Task: estimate the r²SCAN result for Ge$_{Si}$-C$_{O}$ in α-quartz silica (charge -1, C1 symmetry, local vibrational mode: the only one, an asymmetric Si-C-Ge stretch, in a phonon gap) (remark: its lab check passed, but had no case like this).
Answer: harm. freq. 1028 cm⁻¹ and harmonic frequency with ¹³C substituted for ¹²C at the defect C atom 1002 cm⁻¹

Task: estimate the GGA-PBEsol result for the band of the antisymmetric C-H stretch of CH3 bonded to O (mixed with the symmetric C-H stretch of CH3 bonded to C; 2 modes per cell) at the reacting site after the step N-H* + Hf(MeCp)2Me(OMe) → N-Hf(MeCp)2(OMe)* + CH4 on β-Si$_{3}$N$_{4}$(0001) surface terminated with 6.0 NH$_{2}$ and 6.0 NH per nm² (1.5 nm² cell) (remark: such values missed their lab check in r2SCAN+rVV10; the product may have lower forms).
Answer: intensity-weighted harmonic frequency ΣI_iω_i/ΣI_i 2940 cm⁻¹